Relaxed structures from a DFT study of the aqueous equilibrium [Co(C2H3N3)(H2O)5]³⁺ + C2H3N3 ⇌ [Co(C2H3N3)2(H2O)4]³⁺ + H2O; ligand, in any protonation state: 1,2,4-triazole

They can include metastable forms and fragments. Learned potentials proposed many of the starting structures.

A dissolved species (4 C, 1 Co, 14 H, 6 N and 4 O atoms, charge +3, singlet), relaxed in B3LYP-D4 in a continuum of water:
29
pbc="F F F"
Co -0.066 -0.995 0.06
C 1.249 1.527 -2.665
N 2.317 1.643 -1.829
C 2.084 0.835 -0.777
N 0.916 0.257 -0.98
N 0.386 0.683 -2.157
H 1.145 2.06 -3.607
H 2.743 0.695 0.075
C -0.967 1.881 2.596
N -2.063 2.034 1.805
C -1.976 1.111 0.827
N -0.865 0.43 1.032
N -0.226 0.904 2.134
H -0.754 2.485 3.476
H -2.693 0.964 0.024
O 1.349 -1.042 1.36
O -1.475 -0.912 -1.238
O 0.758 -2.506 -0.85
O -1.081 -2.283 1.111
H 3.143 2.23 -1.968
H -2.815 2.717 1.925
H 1.13 -0.337 2.025
H 1.376 -1.886 1.848
H -1.139 -0.361 -1.991
H -1.742 -1.779 -1.597
H 1.727 -2.546 -0.75
H 0.589 -2.54 -1.809
H -2.034 -2.088 1.177
H -1.016 -3.183 0.741

A dissolved species (4 C, 1 Co, 14 H, 6 N and 4 O atoms, charge +3, singlet), relaxed in B3LYP-D4 in a continuum of water:
29
pbc="F F F"
Co 0.81 -0.588 0.03
C -0.576 1.92 -2.676
N -1.55 0.983 -2.828
C -1.273 -0.017 -1.97
N -0.168 0.314 -1.329
N 0.275 1.523 -1.762
H -0.525 2.851 -3.237
H -1.858 -0.923 -1.838
C -2.101 0.136 2.584
N -1.395 1.272 2.834
C -0.303 1.24 2.046
N -0.358 0.12 1.35
N -1.479 -0.576 1.677
H -3.038 -0.126 3.072
H 0.472 1.999 1.999
O 2.006 -1.402 -1.274
O 1.898 -1.427 1.414
O -0.339 -2.116 -0.126
O 1.931 0.965 0.184
H 1.546 -1.889 -1.982
H -1.065 -1.986 0.539
H 1.706 1.564 -0.573
H 2.354 -2.228 1.097
H -1.638 2.012 3.496
H -2.346 1.024 -3.469
H 2.885 0.771 0.143
H 0.11 -2.95 0.106
H 1.42 -1.691 2.22
H 2.598 -0.773 -1.726

A dissolved species (4 C, 1 Co, 14 H, 6 N and 4 O atoms, charge +3, singlet), relaxed in B3LYP-D4 in a continuum of water:
29
pbc="F F F"
Co -0.109 -0.988 0.018
C 1.312 1.504 -2.686
N 2.334 1.644 -1.8
C 2.054 0.852 -0.747
N 0.903 0.259 -1
N 0.43 0.66 -2.209
H 1.252 2.02 -3.643
H 2.67 0.731 0.14
C -1.053 1.849 2.585
N -2.104 2.053 1.744
C -1.993 1.153 0.747
N -0.912 0.436 0.989
N -0.317 0.864 2.133
H -0.87 2.424 3.49
H -2.673 1.046 -0.093
O 1.279 -1.061 1.34
O -1.491 -0.876 -1.309
O 0.726 -2.499 -0.882
O -1.21 -2.28 0.974
H 3.16 2.237 -1.905
H -2.841 2.753 1.845
H 1.038 -0.395 2.036
H 1.336 -1.929 1.781
H -1.122 -0.371 -2.078
H -1.805 -1.739 -1.636
H 1.701 -2.477 -0.869
H 0.476 -2.602 -1.818
H -0.832 -3.177 0.932
H -1.341 -2.088 1.921

A dissolved species (4 C, 1 Co, 14 H, 6 N and 4 O atoms, charge +3, singlet), relaxed in B3LYP-D4 in a continuum of water:
29
pbc="F F F"
Co -0.329 0.874 0.243
C -1.738 -1.747 -2.342
N -0.602 -1.453 -3.032
C 0.072 -0.538 -2.309
N -0.64 -0.296 -1.225
N -1.772 -1.046 -1.235
H -2.493 -2.457 -2.673
H 1.024 -0.09 -2.579
C 2.722 -1.355 1.363
N 1.775 -2.026 2.074
C 0.598 -1.412 1.842
N 0.838 -0.409 1.02
N 2.162 -0.365 0.714
H 3.778 -1.615 1.349
H -0.364 -1.698 2.258
O -0.102 2.029 1.796
O 1.179 1.641 -0.665
O -1.821 0.06 1.132
O -1.483 2.2 -0.606
H -0.31 -1.846 -3.929
H 1.922 -2.839 2.675
H 0.809 2.084 2.139
H -0.382 2.95 1.639
H 1.331 2.575 -0.428
H 1.976 1.134 -0.359
H -2.314 -0.475 0.458
H -2.446 0.68 1.55
H -1.071 3.073 -0.736
H -2.32 2.367 -0.135

A dissolved species (4 C, 1 Co, 14 H, 6 N and 4 O atoms, charge +3, singlet), relaxed in B3LYP-D4 in a continuum of water:
29
pbc="F F F"
Co -0.924 0.147 -0.223
C 2.455 0.562 -2.208
N 2.401 -0.795 -2.287
C 1.278 -1.183 -1.652
N 0.683 -0.091 -1.211
N 1.411 1.005 -1.552
H 3.25 1.172 -2.633
H 0.934 -2.206 -1.531
C 0.835 -1.132 3.066
N 1.217 0.169 3.185
C 0.708 0.828 2.126
N 0.046 -0.052 1.401
N 0.118 -1.279 1.978
H 1.092 -1.916 3.775
H 0.828 1.888 1.918
O -0.589 2.037 -0.21
O -1.91 0.235 -1.906
O -2.535 0.498 0.823
O -1.218 -1.751 -0.224
H 3.078 -1.41 -2.742
H 1.78 0.576 3.935
H -1.317 2.564 -0.588
H 0.212 2.188 -0.777
H -1.694 1.009 -2.458
H -2.88 0.24 -1.807
H -3.044 -0.292 1.081
H -3.17 1.099 0.392
H -0.893 -2.095 0.648
H -2.152 -2.014 -0.32

A dissolved species (4 C, 1 Co, 14 H, 6 N and 4 O atoms, charge +3, singlet), relaxed in B3LYP-D4 in a continuum of water:
29
pbc="F F F"
Co 0.019 0.003 -0.042
C -3.68 1.202 -0.816
N -3.061 2.169 -1.546
C -1.734 1.961 -1.429
N -1.567 0.906 -0.656
N -2.779 0.424 -0.268
H -4.759 1.104 -0.715
H -0.954 2.559 -1.892
C 3.093 -1.291 2.102
N 3.277 -2.143 1.057
C 2.307 -1.881 0.16
N 1.569 -0.906 0.652
N 2.053 -0.531 1.867
H 3.723 -1.261 2.989
H 2.166 -2.386 -0.792
O -1.122 -1.306 0.763
O 0.096 -1.089 -1.627
O 0.054 1.111 1.519
O 1.111 1.303 -0.952
H -3.51 2.914 -2.082
H 4.01 -2.851 0.964
H -0.976 -1.439 1.718
H -2.052 -0.967 0.651
H -0.064 -0.6 -2.455
H -0.551 -1.819 -1.611
H -0.768 1.102 2.043
H 0.779 0.748 2.098
H 1.392 2.031 -0.366
H 1.929 0.932 -1.333

A dissolved species (4 C, 1 Co, 14 H, 6 N and 4 O atoms, charge +3, singlet), relaxed in B3LYP-D4 in a continuum of water:
29
pbc="F F F"
Co -0.022 0.001 -0.046
C 3.692 1.124 -0.863
N 3.087 2.181 -1.47
C 1.758 2.012 -1.321
N 1.576 0.893 -0.648
N 2.78 0.331 -0.357
H 4.769 0.976 -0.816
H 0.988 2.682 -1.693
C -3.064 -1.344 2.111
N -3.325 -2.099 1.009
C -2.378 -1.803 0.097
N -1.581 -0.901 0.635
N -2.002 -0.609 1.895
H -3.658 -1.362 3.023
H -2.296 -2.233 -0.898
O -0.198 -0.954 -1.71
O 0.047 0.984 1.597
O 1.094 -1.411 0.611
O -1.096 1.408 -0.808
H 3.547 2.958 -1.948
H -4.089 -2.767 0.891
H -0.058 -0.402 -2.502
H 0.425 -1.7 -1.785
H -0.668 0.602 2.175
H 0.889 0.897 2.08
H 2.032 -1.103 0.474
H 0.989 -1.598 1.562
H -1.268 2.127 -0.172
H -1.97 1.112 -1.124

A dissolved species (4 C, 1 Co, 14 H, 6 N and 4 O atoms, charge +3, quintet), relaxed in B3LYP-D4 in a continuum of water:
29
pbc="F F F"
Co -0.004 0.975 -0.393
C -2.799 -1.759 1.022
N -3.553 -0.636 1.157
C -2.785 0.399 0.763
N -1.606 -0.074 0.401
N -1.617 -1.431 0.565
H -3.14 -2.764 1.262
H -3.091 1.441 0.749
C 1.833 -2.879 -0.335
N 2.904 -2.183 -0.748
C 2.545 -0.875 -0.818
N 1.288 -0.757 -0.46
N 0.862 -2.007 -0.165
H 1.776 -3.954 -0.171
H 3.205 -0.066 -1.123
O 0.667 1.218 1.6
O -0.468 0.889 -2.11
O 1.718 2.161 -0.751
O -1.067 2.767 0.003
H -4.518 -0.582 1.492
H 3.826 -2.571 -0.969
H -0.154 -2.104 0.164
H 0.516 0.47 2.204
H 1.607 1.448 1.691
H 0.168 1.063 -2.828
H 1.535 3.111 -0.656
H 2.108 2.059 -1.636
H -0.763 3.221 0.807
H -0.995 3.421 -0.713

A dissolved species (4 C, 1 Co, 14 H, 6 N and 4 O atoms, charge +3, quintet), relaxed in B3LYP-D4 in a continuum of water:
29
pbc="F F F"
Co -0.448 -0.151 -1.125
C -1.828 1.308 2.586
N -2.968 1.455 1.865
C -2.699 1.011 0.618
N -1.444 0.609 0.581
N -0.897 0.796 1.818
H -1.719 1.577 3.635
H -3.405 0.995 -0.208
C 2.689 -0.542 1.847
N 3.348 -1.103 0.819
C 2.522 -1.087 -0.259
N 1.382 -0.532 0.082
N 1.504 -0.201 1.389
H 3.061 -0.398 2.86
H 2.772 -1.473 -1.243
O -1.026 -2.063 -0.638
O -1.818 0.183 -2.226
O 0.447 1.716 -1.391
O 0.789 -0.993 -2.617
H -3.859 1.829 2.198
H 4.301 -1.477 0.847
H 0.651 0.26 1.854
H -1.375 -2.223 0.255
H -0.397 -2.783 -0.819
H -1.843 1.007 -2.747
H 0.96 1.822 -2.211
H -0.167 2.469 -1.362
H 0.338 -1.668 -3.151
H 1.131 -0.343 -3.255

A dissolved species (4 C, 1 Co, 14 H, 6 N and 4 O atoms, charge +3, quintet), relaxed in B3LYP-D4 in a continuum of water:
29
pbc="F F F"
Co 0.327 -0.302 0.182
C -1.801 -3.635 -0.951
N -2.139 -3.718 0.365
C -1.545 -2.675 0.981
N -0.876 -1.99 0.076
N -1.035 -2.589 -1.142
H -2.128 -4.34 -1.713
H -1.613 -2.449 2.043
C 1.376 3.801 -0.508
N 2.571 3.382 -0.069
C 2.466 2.059 0.229
N 1.242 1.66 -0.017
N 0.583 2.748 -0.471
H 1.109 4.806 -0.832
H 3.273 1.437 0.609
O -0.416 0.244 2.057
O 1.823 -1.012 0.849
O 0.706 -0.672 -1.802
O -1.377 0.828 -0.54
H -1.747 0.502 -1.378
H 1.97 -1.023 1.813
H -0.277 1.173 2.307
H 0.104 -1.41 -2.069
H -2.726 -4.43 0.803
H -0.408 2.661 -0.731
H 0.6 0.048 -2.446
H -1.35 0.055 2.251
H -2.124 0.88 0.081
H 3.412 3.961 0.022

A dissolved species (4 C, 1 Co, 14 H, 6 N and 4 O atoms, charge +3, quintet), relaxed in B3LYP-D4 in a continuum of water:
29
pbc="F F F"
Co -0.396 0.123 0.238
C -1.557 -3.799 0.689
N -1.166 -3.64 1.983
C -0.707 -2.376 2.095
N -0.815 -1.795 0.917
N -1.349 -2.686 0.029
H -1.977 -4.718 0.285
H -0.318 -1.925 3.005
C 1.689 3.083 -2.066
N 0.675 3.858 -1.655
C -0.136 3.101 -0.869
N 0.353 1.887 -0.789
N 1.48 1.895 -1.535
H 2.519 3.371 -2.709
H -1.046 3.453 -0.386
O 0.842 0.552 1.866
O 1.428 -0.69 -0.609
O -1.292 -0.501 -1.501
O -1.79 1.015 0.909
H -1.213 -4.338 2.728
H 0.542 4.846 -1.894
H 2.033 1.032 -1.612
H 1.495 1.26 1.73
H 1.335 -0.185 2.267
H 1.296 -1.449 -1.203
H 2.084 -0.977 0.048
H -1.46 -1.471 -1.394
H -0.83 -0.372 -2.347
H -1.718 1.449 1.779

A dissolved species (4 C, 1 Co, 14 H, 6 N and 4 O atoms, charge +3, singlet), relaxed in B3LYP-D4 in a continuum of water:
29
pbc="F F F"
Co -0.288 0.892 0.272
C -0.778 -2.752 1.692
N 0.485 -2.574 2.167
C 0.876 -1.34 1.797
N -0.122 -0.8 1.124
N -1.16 -1.675 1.051
H -1.367 -3.656 1.833
H 1.838 -0.883 2.016
C 1.986 -0.3 -2.716
N 0.818 -0.786 -3.216
C -0.147 -0.487 -2.325
N 0.43 0.156 -1.328
N 1.762 0.278 -1.562
H 2.951 -0.386 -3.214
H -1.2 -0.736 -2.419
O -0.933 1.701 1.925
O 1.499 1.346 0.815
O -0.448 2.609 -0.638
O -2.057 0.398 -0.281
H 1.037 -3.244 2.706
H 0.688 -1.283 -4.1
H -1.31 1.074 2.57
H -1.617 2.381 1.787
H 1.605 2.284 1.056
H 2.085 1.169 0.035
H -0.394 3.389 -0.056
H -1.261 2.718 -1.162
H -2.743 1.003 0.058
H -2.234 -0.496 0.113

A dissolved species with 12 outer waters (4 C, 1 Co, 38 H, 6 N and 16 O atoms, charge +3, singlet), relaxed in B3LYP-D4 in a continuum of water:
65
pbc="F F F"
Co -0.03 -0.196 -0.641
C 0.894 2.027 -3.786
N 1.792 2.594 -2.938
C 1.641 1.97 -1.755
N 0.692 1.064 -1.891
N 0.215 1.092 -3.163
H 0.768 2.315 -4.827
H 2.206 2.181 -0.852
C -1.31 2.882 1.495
N -2.478 2.662 0.836
C -2.265 1.605 0.03
N -1.017 1.21 0.201
N -0.409 2.005 1.12
H -1.16 3.672 2.228
H -2.993 1.162 -0.642
O 1.429 0.159 0.544
O -1.485 -0.486 -1.868
O 1.003 -1.561 -1.531
O -0.828 -1.446 0.599
H 2.474 3.362 -3.157
H -3.372 3.201 0.94
H 1.134 0.869 1.158
H 1.72 -0.647 1.092
H -1.195 -0.115 -2.732
H -1.78 -1.435 -2.016
H 1.951 -1.672 -1.204
H 0.612 -2.473 -1.581
H -0.34 -2.313 0.683
H -0.88 -1.098 1.555
O -2.432 -2.943 -2.125
H -3.06 -3.102 -2.846
H -2.957 -2.929 -1.281
O -3.391 -2.597 0.361
H -2.567 -2.086 0.516
H -4.109 -1.951 0.438
O -0.006 -4.048 -1.708
H -0.938 -3.822 -1.95
H 0.342 -4.612 -2.416
O 2.27 -1.894 1.883
H 1.672 -2.64 1.655
H 2.066 -1.647 2.814
O 0.443 -3.778 0.943
H -0.045 -4.397 1.508
H 0.344 -4.107 0.018
O -1.021 -0.798 3.077
H -0.17 -0.712 3.558
H -1.6 -0.056 3.37
O 4.666 0.468 -1.481
H 4.428 1.188 -0.875
H 5.636 0.452 -1.472
O 3.563 4.604 -3.568
H 3.553 5.354 -2.951
H 4.49 4.315 -3.59
O 1.484 -0.863 4.327
H 1.514 -1.379 5.148
H 1.943 -0.033 4.535
O -4.787 4.122 1.172
H -5.102 4.564 0.367
H -5.544 3.595 1.475
O -2.808 1.148 3.866
H -3.271 0.857 4.668
H -2.419 2.003 4.109
O 3.48 -1.9 -0.732
H 3.394 -1.906 0.239
H 3.948 -1.058 -0.95

A dissolved species with 12 outer waters (4 C, 1 Co, 38 H, 6 N and 16 O atoms, charge +3, singlet), relaxed in B3LYP-D4 in a continuum of water:
65
pbc="F F F"
Co 0.116 -0.613 0.425
C -0.178 -3.977 2.49
N 1.087 -3.665 2.883
C 1.409 -2.506 2.272
N 0.374 -2.142 1.544
N -0.625 -3.056 1.672
H -0.72 -4.862 2.817
H 2.352 -1.977 2.371
C 2.706 -1.933 -2.259
N 1.64 -2.632 -2.731
C 0.601 -2.325 -1.931
N 1.03 -1.476 -1.017
N 2.351 -1.223 -1.214
H 3.702 -1.966 -2.695
H -0.409 -2.71 -2.027
O -0.764 0.318 1.853
O 1.792 0.11 1.017
O -0.167 0.906 -0.727
O -1.548 -1.348 -0.175
H 1.682 -4.2 3.517
H 1.626 -3.279 -3.558
H -0.216 0.544 2.653
H -1.624 -0.081 2.173
H 1.802 1.121 1.074
H 2.444 -0.137 0.319
H -0.768 1.592 -0.315
H -0.596 0.67 -1.623
H -2.304 -0.668 -0.121
H -1.765 -2.102 0.416
O -0.349 3.45 2.478
H -0.166 2.77 3.167
H -0.431 4.296 2.943
O 1.694 -4.313 -4.906
H 1.153 -4.013 -5.654
H 1.386 -5.216 -4.725
O -3.959 0.652 -2.77
H -4.41 1.458 -3.07
H -4.442 -0.076 -3.192
O 1.821 2.56 -1.689
H 1.216 1.862 -1.347
H 2.64 2.094 -1.919
O -1.166 0.47 -3.061
H -0.783 1.256 -3.518
H -2.139 0.597 -3.043
O 0.531 1.277 3.957
H 1.51 1.433 3.922
H 0.325 0.993 4.86
O -3.166 -0.548 2.582
H -3.588 -0.326 1.729
H -3.236 -1.513 2.653
O 0.263 2.617 -4.046
H 0.847 2.716 -3.259
H -0.196 3.466 -4.129
O -3.436 0.436 -0.061
H -3.75 0.516 -0.992
H -2.964 1.279 0.123
O -1.836 2.701 0.313
H -1.394 3.025 1.136
H -2.001 3.485 -0.233
O 3.145 1.947 3.594
H 3.76 1.206 3.488
H 2.984 2.274 2.685
O 1.968 2.72 1.157
H 1.139 3.111 1.521
H 2.001 2.952 0.205
